Computed values

When an O atom (bonded to 3 In at 2.06 to 2.12 Å) in amorphous In-Zn oxide (In:Zn = 2:1) (defect-free, quenched sample 2) is calculated with DFT-r2SCAN (remark: such values missed their lab check; a learned potential made the glass), the C_Q(¹⁷O) is 3.89 MHz and the quadrupolar asymmetry parameter η_Q is 0.71.

When the gas-phase EI fragmentation pathway SnH2(SiH3) + e⁻ → SnH(SiH3) + H⁺ + 2e⁻ is calculated with PBE0-D3(BJ)//ωB97X-D3(BJ) (remark: not checked against measurements), the 0 K thermochemical limit for the reaction is 15.76 eV.

We ran r2SCAN+rVV10 on AlCl3 adsorbed on fluorinated hexagonal La2O3(0001), with 15.0 F per nm² (coverage 0.83 per nm², intact) (remark: not checked against measurements; one of several forms of this termination; counts from the monomer, though the vapour can be largely dimers; the surface is metastable, as it has a lower form; a bond of the surface opens) and found that its adsorption energy E_ads (negative = exothermic) is -2.59 eV.

When surface-bound Si2H6 on silicon-terminated NiSi2(111) is calculated with r2SCAN+rVV10//rev-vdW-DF2 (remark: the same calculation in rev-vdW-DF2 missed its lab check), the E_ads (negative if bound) is -0.35 eV and the formation energy referenced to gas-phase SiH4 and H2 is -0.22 eV.

When a C atom (in C5HF6O2; bonded to 3 F and C; one of 2 alike) of reacted hexafluoroacetylacetone (enol) (split into C5HF6O2 (on Ti) and H (on O)) on bare TiO2 anatase (101) surface (coverage 0.86 per nm²) is calculated with HSE06 ΔSCF on r2SCAN+rVV10 geometries (remark: its lab check passed, but had no case like this; other products may be lower), the binding energy E_b of the carbon 1s level with respect to the vacuum level of the surface without adsorbates (calibrated to one measured line) is 297.93 eV.

We ran transition-state theory on HSE06-D3(BJ)//r2SCAN+rVV10 with a ωB97M-V cluster correction on the reaction Ge2H6(g) → GeH3* + GeH3* (dissociative adsorption) at the two atoms of one dimer (bare Si and bare Si) on hydrogen-covered Si0.25Ge0.75 (001) surface with 2×1 periodicity, apart from the reaction site (2.51 nm² cell) (remark: r2SCAN+rVV10 missed its lab check on barriers; a lower path may exist; one random arrangement of the alloy) and found that its decadic logarithm of the rate per available site in 1/s, from the gas phase over the barrier, at 1 Torr and 300 °C is -0.7, its decadic logarithm of the rate per available site in 1/s, from the gas phase over the barrier, at 1 Torr and 400 °C is -0.4, its decadic logarithm of the rate per available site in 1/s, from the gas phase over the barrier, at 1 Torr and 500 °C is -0.1, its log₁₀ of the first-order rate constant for reaction from the adsorbed state, in s⁻¹, at 300 °C is 5.1, its log₁₀ of the first-order rate constant for reaction from the adsorbed state, in s⁻¹, at 400 °C is 6.2 and its log₁₀ of the first-order rate constant for reaction from the adsorbed state, in s⁻¹, at 500 °C is 7.0.

When the O_N-Zr_Al complex in wurtzite aluminum nitride (P63mc) (charge 0, Cs symmetry) is calculated with RPBE at r2SCAN's lattice (remark: the ground state's spin is unsure), the ⟨d(O–Al)⟩ over 2 Al neighbors of the defect O is 1.827 Å.

When the gas-phase reaction Sr(dmamp)2 → Sr(dmamp) + dmamp (dmamp: 1-dimethylamino-2-methyl-2-propoxo) is calculated with ωB97M-V//PBE0-D3(BJ) (remark: not checked against measurements), the ΔH_diss(298 K) of the bond is 438.4 kJ/mol, the Gibbs free energy change of the reaction at 298 K and 1 bar is 375 kJ/mol, the Gibbs free energy change of the reaction at 500 K and 1 bar is 328 kJ/mol and the Gibbs free energy change of the reaction at 700 K and 1 bar is 282 kJ/mol.

When an adlayer of atomic H on Si-terminated CoSi2(111) (1.12 nm² cell) is calculated with r2SCAN+rVV10//rev-vdW-DF2 (remark: not checked against measurements), the adlayer formation energy per adsorbate at 0.9/nm², with gas-phase H2 as the reference state is -0.51 eV, the adlayer formation energy per adsorbate at 2.7/nm², with gas-phase H2 as the reference state is -0.56 eV, the adlayer formation energy per adsorbate at 5.4/nm², with gas-phase H2 as the reference state is -0.51 eV, the adlayer formation energy per adsorbate at 10.8/nm², with gas-phase H2 as the reference state is -0.43 eV, the adlayer formation energy per adsorbate at 13.5/nm², with gas-phase H2 as the reference state is -0.40 eV and the adlayer formation energy per adsorbate at 16.1/nm², with gas-phase H2 as the reference state is -0.32 eV.

We ran r2SCAN + T-matrix on the point defect Li_i in diamond-cubic germanium (Fd-3m) (charge +1) (remark: not checked against measurements) and found that its resonant frequency of phonon–defect scattering is 3.7 THz.

When the point defect Fe_Hf in tetragonal hafnium oxide (P42/nmc) is calculated with DFT-HSE06 (remark: this charge state isn't settled), the shortest Fe–O bond length, q = +2 is 1.64 Å, the Fe dopant offset from the lattice site at q = +2 is 0.01 Å, the shortest Fe–O bond length, q = +1 is 1.79 Å, the Fe dopant offset from the lattice site at q = +1 is 0.36 Å, the shortest Fe–O bond length, q = -1 is 1.94 Å and the Fe dopant offset from the lattice site at q = -1 is 0.01 Å.

When B2 PdCu (Pm-3m) is calculated with TASK (remark: not checked against measurements), the A_FS (sum of spin-up and spin-down) is 28.6 Å⁻², the average Fermi velocity is 8.27 ×10⁵ m/s and the DOS at E_F is 0.448 states/(eV atom).

When an N atom (bonded to N, and to 2 Mo of the surface) of intact adsorbed N2O on Mo(110)-(2×1)-O (θ = 1/2, 3-fold hollow sites) (coverage 0.89 per nm²) is calculated with r2SCAN ΔSCF on r2SCAN+rVV10 geometries (remark: at best metastable, as a reacted form is lower), the BE(N 1s) relative to the Fermi edge with single-line experimental calibration is 397.20 eV.

When the Co-decorated Σ13 [-111](431) symmetrical tilt boundary in fcc copper (substituting for Cu, 1.02 solute atoms per nm²) is calculated with DFT-PBEsol, the moment on the Co solute atom is 1.50 μB.

When interstitial H near the SiO2/Si(111) interface (5.3 Å into the amorphous SiO2 from interface 2, bonded to 1 O at charge +1, bonded to 1 Si at charge -1) is calculated with DFT-HSE06 (remark: one site in one model; a metastable level; this method missed its lab check), the (0/-1) charge transition level above the Si VBM is 0.73 eV, the E_C − E_t (0/-1, Si) is 0.40 eV, the 0/-1 CTL referenced to the VBM of amorphous SiO2 is 4.31 eV and the E_CBM(a-SiO2) − ε(0/-1) is 3.16 eV.

When the reaction CH3CHCHCH2* → CH2CHCHCH2* + H* on Ru(10-15) is calculated with harmonic transition-state theory on optB88-vdW//rev-vdW-DF2 (remark: the same calculation in rev-vdW-DF2 missed its lab check on barriers), the log10 of the rate constant of the forward reaction in s⁻¹ at 200 °C is 11.7, the log10 of the rate constant of the forward reaction in s⁻¹ at 300 °C is 11.9, the log10 of the rate constant of the forward reaction in s⁻¹ at 400 °C is 12.0 and the 300 °C reverse rate constant per site at unit coverages, log10(k/s⁻¹) is 6.8.

We ran r2SCAN+rVV10 on the reaction Mg(C5H5)2(g) + H* → MgC5H5* + C5H6(g) (exchange with a surface group; the molecule's C atom bonds to the surface group's H atom, and the rest of the molecule stays on the surface) at a surface P atom on H-covered InP(001)-2×2 (one H on each dimer, 1.39 nm² cell) and found that its ZPE(TS) − ZPE(adsorbed state) is -0.08 eV, its zero-point energy correction to the transition-state energy relative to the separated reactants is -0.09 eV, its ΔZPE_ads before reaction is -0.01 eV and its ZPE correction to the reaction energy, separated reactants → separated products is 0.03 eV.

When the gas-phase dissociative ionization e⁻ + TiHF2 → TiHF⁺ + F + 2 e⁻ is calculated with ωB97M-V//ωB97X-D3(BJ) (remark: not checked against measurements), the 0 K thermochemical limit for the reaction is 13.94 eV.

When the reaction [C4H9S]* + HfCl4 → Cl* + [C4H9S]HfCl3 at a full inhibitor layer of butanethiol (bound by BuSH → C4H9S* + ½ H2; 5.6 per nm²), less one molecule per cell, on bare TiN(100) (1.78 nm² cell) is calculated with rev-vdW-DF2//r2SCAN+rVV10 (remark: not checked against measurements; in the adsorbed product the ligand only bridges to the surface; other bonds change too; the reference layer relaxed to a lower form), the ΔE, separated reactants → adsorbed products is 0.38 eV.

When SiH3(NMe2) adsorbed on α-cristobalite SiO2(101) with 4.9 F per nm² (coverage 0.61 per nm², intact) is calculated with HSE06-D3//r2SCAN+rVV10 (remark: not checked against measurements), the adsorption energy E_ads (negative = exothermic) is -0.44 eV.

When the reaction Si-H* + Ti(NMe2)4 → Si-Ti(NMe2)3* + HNMe2 (ligand exchange on a hydrogen-ended surface) on Si(100) (2×1) surface with two H per dimer, one on each dimer atom (1.18 nm² cell) is calculated with rev-vdW-DF2//r2SCAN+rVV10 (remark: not checked against measurements), the reactant adsorption energy (negative if bound) is -0.61 eV, the energy of reaction between isolated reactants and isolated products is -0.08 eV, the energy of reaction from isolated reactants to adsorbed products, before any product desorbs is -0.25 eV and the product desorption energy is 0.17 eV.

We ran r2SCAN with half a core hole on an O atom (neighbours Ga at 1.81 Å (which has 4 O), Ga at 1.86 Å (4 O), In at 2.23 Å (6 O); 2.62 Å from the defect) at an O vacancy (charge +2; the missing O was bonded to 1 In, 1 Ga and 2 Zn; nearest metals Zn at 1.9 Å, Ga at 2.1 Å, Zn at 2.5 Å, In at 3.0 Å and Ga at 3.1 Å) in a-InGaZnO4 (1 eV broadening, energy scale calibrated to ZnO's measured peak) (remark: not checked against measurements; a learned potential made the glass) and found that its O K-edge XANES peak height (absolute cross section, peak 1 of 3) is 1.06 Mb, its O K-edge XAS peak cross-section (peak 2 of 3) is 0.97 Mb and its photoabsorption cross-section σ at the 3rd of 3 O K-edge peaks is 0.64 Mb.

We ran DFT-HSE06 on an As• defect bonded to one each of Al, Ga and In near the Al2O3/In0.5Ga0.5As(001) (As-terminated) interface (1.0 Å into the In0.5Ga0.5As from interface 2, the lower As-terminated (001) face of In0.5Ga0.5As against Al2O3, total charge 0, reaction: As-H + HF → As-F + H2) (remark: one path at one site in one model; an end point may not be fully relaxed; not checked against measurements) and found that its E_final − [E(isolated neutral passivated site) + E(HF, gas)] is 1.06 eV and its E(separated products) − E(separated reactants) is 0.52 eV.

When the N_O defect in a-In-Ga-Zn-O with a cation ratio of In:Ga:Zn = 4:1:1 (at an O site originally bonded to Ga at 1.82 Å, In at 2.11 Å, In at 2.17 Å) is calculated with HISS (remark: a learned potential made the glass; not checked against measurements, and a related check on crystals missed; a single hole may be bound too weakly; one site in one model), the E_c − ε(0/1+) is 1.41 eV, the E_c − ε(1-/0) is 0.57 eV, the ε(0/1+) − E_v is 1.69 eV and the ε(1-/0) − E_v is 2.53 eV.

When Pd5SnP (P4/mmm) (r2SCAN structure) is calculated with DFT-r2SCAN, the specific Sharvin conductance, (001) plane is 0.537 ×10¹⁵ S/m², the specific Sharvin conductance, (100) plane is 0.488 ×10¹⁵ S/m², the specific Sharvin conductance, (110) plane is 0.547 ×10¹⁵ S/m², the specific Sharvin conductance, (101) plane is 0.517 ×10¹⁵ S/m² and the specific Sharvin conductance, (111) plane is 0.533 ×10¹⁵ S/m².

We ran r2SCAN+rVV10 on the nonpolar Pbcn phase of HfO2 with 6.25% cation-site V and 3.12% anion-site N substitution (stress-free, one quasi-random Hf30V2O62N2 cell) and found that its CN_eff(N) is 1.0 and its average bond distance of N to its bonded neighbors is 1.662 Å.

We ran PBE0-D3(BJ)//ωB97X-D3(BJ) on the gas-phase EI fragmentation pathway CF3CF2CHF2 + e⁻ → CHF2CFCF3 + F⁺ + 2e⁻ (parent molecule: 1,1,1,2,2,3,3-heptafluoropropane) and found that its 0 K thermochemical limit for the reaction is 22.21 eV.

We ran DFT-r2SCAN on the point defect N_i in cubic carbon (Fd-3m) (in its lowest form at each charge) and found that its P_min (q = +1, E_F at VBM), lowest principal value of the elastic dipole tensor P_ij (P > 0 for expansion) is 8.4 eV, its middle of the three eigenvalues of the elastic dipole P, charge state q = +1, Fermi level pinned at the VBM, P > 0 for expansion is 19.9 eV and its largest principal value of the elastic dipole tensor in charge state +1 with the Fermi level at the VBM (positive for lattice expansion) is 56.5 eV.

We ran rev-vdW-DF2//r2SCAN+rVV10 on benzaldehyde adsorbed on amorphous Al2O3 with 7.2 OH per nm² (coverage 0.90 per nm², intact) (remark: not checked against measurements; one small patch, and a learned potential made the glass; the surface is metastable, as it has a lower form) and found that its adsorption energy E_ads (negative = exothermic) is -1.08 eV.

When Mg-doped polar orthorhombic ZrO2 (Pca2₁) with Mg on 3.12% of cation sites and charge-compensating vacancies on 1.56% of O sites ((111) film at +1% biaxial strain, one quasi-random Zr31MgO63 cell, single domain, axis 1 the long one and 3 along the polarization as counted from fluorite) is calculated with DFT (LDA) (remark: not checked against measurements), the d33,f along the film normal is -0.09 pm/V.

We ran HISS on an N DB with three Ga back bonds near the Al2O3/(0001) GaN interface (1.0 Å into the GaN from interface 2, the N face, (000-1), of GaN against Al2O3, total charge +1, reaction: among the atoms of N-H + H on an anion, a step that breaks N-H, O-H, Al-O, Al-O and Al-O and forms N-H, O-Al and O-H) (remark: one path at one site in one model; a more direct path may be much lower; more than one step, with one saddle converged; the reactants have a lower arrangement; not checked against measurements) and found that its forward barrier height is 0.98 eV.

We ran RPBE//rev-vdW-DF2 on the reaction CH2CH* → CH2C* + H* on Ir(111) (remark: not checked against measurements) and found that its energy change of the surface reaction, each species adsorbed on its own is -0.42 eV.